DFT results

With DFT-r2SCAN, we obtain for the F-Mg pair (F_O–Mg_Al) in rhombohedral AlLaO3 (defect charge of 0) (remark: such values missed their lab check, which had only other elements) an initial-state chemical shift of the lanthanum 3d binding energy for one atom 2.8 Å from the centre of the defect, referenced to the perfect lattice of 0.16 eV, an initial-state chemical shift of the La 3d binding energy with respect to the defect-free host, averaged over 2 atoms located 2.9 Å from the center of the defect of 0.04 eV, an initial-state chemical shift of the aluminum 2p binding energy for one atom 2.9 Å from the centre of the defect, referenced to the perfect lattice of 0.28 eV, an initial-state chemical shift of the lanthanum 3d binding energy for one atom 3.0 Å from the centre of the defect, referenced to the perfect lattice of -0.05 eV and an initial-state chemical shift of the aluminum 2p binding energy for one atom 4.8 Å from the centre of the defect, referenced to the perfect lattice of -0.20 eV.